Computed values

| Formula | Symmetry | Method | Result |
|---|---|---|---|
| BiInTeSe | R3̄m | r2SCAN+rVV10 | formation energy -0.35 eV/atom |
| KAg(NO3)F | P212121 | DFT (r2SCAN) | volume 15.1 Å³/atom |
| SrZr₃CS₅ | Cmcm | DFT (r2SCAN) | formation energy -1.70 eV/atom |
| Mn₄C₃N | P6̄m2 | DFT (r2SCAN) | volume 7.7 Å³/atom |
| zinc niobium selenide (Zn₂Nb₂Se₅) | P3 | r2SCAN+rVV10 | formation energy -0.88 eV/atom |
| tantalum silicide (Ta₄Si) | P4/mbm | DFT (r2SCAN) | volume 17.0 Å³/atom |
| MgB₂O₄ | I4̄ | hybrid DFT (HSE06) | computed band gap 8.59 eV |
| molybdenum manganese carbide (MoMn₂C) | C2/c | DFT (r2SCAN) | formation energy 0.01 eV/atom |